Calculated properties

Formula  Space group  Case  Functional  Remark  Result
Ga3P2As  C2/m  (100) surface, 11.8 Å film  HISS+SOC  doubtful: it includes the strain energy of another functional's geometry  E_surf 0.8 J/m2
AlGaZn2La  Imm2  (100) surface, 10.5 Å film  DFT (PBEsol)  -  E_surf 1.4 J/m2
Ag2Te3  Immm  -  PET-OMAD-S (machine-learned potential)  -  bulk elastic modulus 52 GPa
pyrite sodium superoxide  -  (110) surface, 7.7 Å film  r2SCAN meta-GGA  -  mean distance to the closest neighbouring atom 1.658 Å; film thickness t from the outermost nuclear positions 4.834 Å; minimum interatomic distance 1.345 Å
Co5Ir2Ru3  P3m1  -  r2SCAN meta-GGA  -  average DOS within approximately ±0.4 eV of the Fermi level 0.923 states/eV per atom; electron spin polarization in an energy window around E_F -25.81 %; maximum atom-resolved spin moment 1.966 Bohr magnetons
Sn8Ni4PtPd3  I4mm  -  r2SCAN meta-GGA  -  atomic volume 18 Å^3/atom
TiCu6GeSe8  I-4m2  P substituting for Se (next to 3 Cu and 1 Ti), 1 in 16  HSE06 hybrid DFT  doubtful: it includes the strain energy of another functional's geometry  substitution energy 1.5 eV
Sc5YP6  C2/m  (010) surface, 11.3 Å film  HSE06 hybrid DFT  -  calculated VBM–CBM gap 0.0 eV
Ge7S3Se4  Cm  neutral selenium vacancy (site 3 of 4), 42-atom cell, from the pure elements  r2SCAN meta-GGA  doubtful: it includes the strain energy of another functional's geometry  defect formation enthalpy ΔH_f 2.4 eV
TiNi4Al5  P4/mmm  (101) surface, 11.2 Å film  HSE06 hybrid DFT  -  average DOS within approximately ±0.2 eV of the Fermi level 0.408 states/eV per atom
Ga2NiSc6  P-62m  neutral scandium vacancy (13-fold site), 27-atom cell  HSE06 hybrid DFT  -  average DOS within approximately ±0.4 eV of the Fermi level 0.626 states/eV per atom; electron spin polarization in an energy window around E_F 27.36 %; maximum atom-resolved spin moment 0.363 Bohr magnetons
BiHf4Sc4As3  I4mm  -  r2SCAN meta-GGA  -  average DOS within approximately ±0.4 eV of the Fermi level 0.714 states/eV per atom; E_mix (ref. ScHfBi and ScHfAs, both P4/nmm) 33.50 meV atom⁻¹